Computed values

Formula; Space group; System; Method; Density of states within about 0.2 eV of the Fermi energy [states/eV per atom]
TiRu2Ge; Fm-3m; (110) surface, 8.5 Å film; DFT-HSE06; 0.289
molybdenum vanadium sulfide (MoVS4); Cm, monoclinic; 2D slab, 1 layer; HSE12; 0.238